- the aqueous equilibrium [Ge(OH)4] + H3PO4 ⇌ [Ge(H2PO4)(OH)3(H2O)], ligand, in any protonation state: phosphate: r2SCAN-D4/SMD//B3LYP-D4 with 12 explicit outer waters (remark: not checked against measurements, and ωB97M-V/SMD's mean absolute error on binding constants is 1.8 log units) log10(Keq) at T = 25 °C -2.2
- amorphous HfO2 with 6.7 OH per nm², Mo atom (in ClMoO2; bonded to 2 O and Cl, and to 2 O of the surface) of the adsorbed product of the step O-H* + MoO2Cl2 → O-MoO2Cl* + HCl, coverage 0.84 per nm²: r2SCAN on r2SCAN+rVV10 geometries (remark: one small patch, and a learned potential made the glass; the product may have lower forms) Bader charge on Mo in the ground state 2.63 e
- polar Pca2₁ Hf0.5Zr0.5O2 containing Ga on 6.25% of cation sites together with compensating O-site vacancies on 1.56% of O sites, (111) film at -1% biaxial strain, one quasi-random Hf15Zr15Ga2O63 cell, single domain, axis 1 the long one and 3 along the polarization as counted from fluorite: LDA (remark: not checked against measurements) e33 -1.71 C m⁻², e31 -0.88 C m⁻², e32 -1.62 C m⁻², e15 -0.14 C m⁻², e24 0.97 C m⁻²
- Cl2 adsorbed on bare amorphous InGaZnO4, coverage 0.86 per nm², intact: HSE06-D3//r2SCAN+rVV10 (remark: not checked against measurements; partly dissociated, with a bond stretched by over 18%; one small patch, and a learned potential made the glass; at best metastable, as a reacted form is lower in r2SCAN+rVV10) energy of adsorption, negative when adsorption is favorable -0.81 eV
- amorphous SiO2 with 4.1 OH per nm², reaction [C5H9O2]* + HfCp(NMe2)3 → NMe2* + [C5H9O2]Hf(C5H5)(NMe2)2 (HfCp(NMe2)3 = (cyclopentadienyl)tris(dimethylamido)hafnium) at a full inhibitor layer of pivalic acid (bound by tBuCOOH + OH* → C5H9O2* + H2O; 2.8 per nm²), less one molecule per cell,, 1.45 nm² cell, gas at 10 Pa: transition-state theory on rev-vdW-DF2//r2SCAN+rVV10 (remark: not checked against measurements; from a constrained structure, not a true saddle; one patch of a glass that a learned potential made; the slab has a lower form; with estimated vibrations) decadic logarithm of the rate coefficient in s⁻¹ for reaction out of the adsorbed state at 250 °C -9.0
- the reaction Al(C2H5)* → Al* + C2H5* on Al-terminated RuAl(100): rev-vdW-DF2 Al-C separation at the saddle point for the dissociating bond 3.08 Å, ν‡ (magnitude of the imaginary frequency, fixed slab) 37 cm^-1, total net Bader charge of the adsorbed species in the TS geometry -0.86 e, ΔZPE‡ (forward) -0.02 eV
- wurtzite AlN doped with 41.7% Sc on the cation sites, (0001) film at 0% biaxial strain, one quasi-random Al28Sc20N48 cell, single domain: r2SCAN+rVV10 (remark: functionals disagree widely) frozen-ion piezoelectric stress coefficient e33 -0.50 C m⁻², internal-strain contribution to the piezoelectric constant e33 3.38 C m⁻²
- H-covered Si(111) with one adatom bound to each topmost Si, etch step (*Si)SiHCl2 + H2O(g) → *SiH + SiHCl2(OH)(g) (H2O breaking the last Si-Si back bond), 1.15 nm² cell: HSE06-D3(BJ)//r2SCAN+rVV10 (remark: not checked against measurements) pre-reaction adsorption energy (negative = favorable) -0.19 eV, overall reaction energy (isolated reactants to isolated products) -0.43 eV, E(adsorbed products) − E(separated reactants) -0.71 eV, energy required to desorb the volatile reaction product 0.28 eV
- clean Ru(0001), butanoic acid adsorbed, 1.01 nm² cell: RPBE//r2SCAN+rVV10 (remark: not checked against measurements) molecular adsorption energy, E(surface + molecule) − E(surface) − E(molecule) -0.06 eV
- Si at the Σ13 (320)[001] symmetric tilt grain boundary in fcc Cu, one solute atom per 0.69 nm²: r²SCAN (remark: only its sign was checked against measurements) Rice-Wang change in cleavage work per impurity atom (negative when embrittling), impurity left in place on cleavage -0.03 eV, solute-induced change in work of separation, without solute migration to a more stable surface site -0.01 J m⁻²
- bixbyite In2O3, oxygen vacancies, neutral: r2SCAN + T-matrix (remark: not checked against measurements; a lower structure may have been missed; this charge state may not be the stable one) ν_res for phonon scattering 1.9 THz
- CHC* → CH* + C* on Mo(321): RPBE//rev-vdW-DF2 forward activation barrier from the adsorbed reactant 1.37 eV
- 2H-WSe2, H(i)-O(Se), 2H polytype, at the measured lattice, charge +1, atom: Se with 3 W at 2.52 Å and 1 O at 2.86 Å, 2.9 Å from the defect: r2SCAN ΔSCF (remark: such values missed their lab check, which had only other elements) ΔBE(Se 3d) vs. defect-free bulk 0.44 eV, initial-state contribution to the Se 3d core-level shift relative to the perfect crystal 0.43 eV, final-state contribution to the Se 3d core-level shift relative to the perfect crystal 0.01 eV
- SiBrI2(ads) → SiBrI(ads) + I(ads) on C54-TiSi2(131) (Si/Ti termination, a < b < c): harmonic transition-state theory on r2SCAN+rVV10//rev-vdW-DF2 (remark: the same calculation in rev-vdW-DF2 missed its lab check on barriers; a bond is so stretched that an adsorbate may be little more than its pieces) log10(k_rev/s⁻¹) at 300 °C, per site at unit coverages 0.3
- zinc-blende AlP (F-43m), interstitial Si, charge +2: r²SCAN shortest Si–Al distance around Si (×4) 2.58 Å, shortest Si–P distance around Si (×6) 2.71 Å
- gas-phase dissociative ionization e⁻ + Sn(OtBu) → Sn + OtBu⁺ (rearranged) + 2 e⁻: CCSD(T)//ωB97X-D3(BJ) (remark: not checked against measurements; an atom's spin-orbit lowering may be too small) thermochemical onset at 0 K 9.23 eV